Computed values

crystal  case  theory  mean length of its O-Al bonds to the surface (before the kick) [Å]  Bader charge of the kicked O (before the kick) [e]  mean Bader charge of the Al bonded to it (before the kick) [e]
initially clean Al(110) surface with O at a coverage of 1.1 × 10¹⁴ cm⁻²  recoil ejection of O from the surface, topmost O, bonded to 3 Al atoms of the slab, initial velocity along the outward normal, 0.90 nm² supercell, T = 0 K  r²SCAN  1.85  -1.77  0.68